Calculated properties

Compound  Space group  Case  Method  Result
Hf-Pt-Sn compound Hf6PtSn  Pm-3, #200  neutral Sn_Pt, 32-atom cell  DFT-r2SCAN  average displacement of first-nearest-neighbor atoms away from the defect site 0.090 Å; maximum atomic displacement in the host lattice 0.095 Å
Ti-Ta-Mo-Ir compound TiTaMoIr  -  (110) film, about 9 Å thick  SG4  electronic DOS in a window of about ±0.2 eV centered on the Fermi energy 0.714 states/eV per atom
barium scandium telluride (BaScTe3)  C2/m, #12  (110) facet, 11.0 Å film  HISS+SOC  ionization potential (IP) 4.55 eV
RuRh5Al6  Immm  -  optB88-vdW  calculated energy band gap 0.00 eV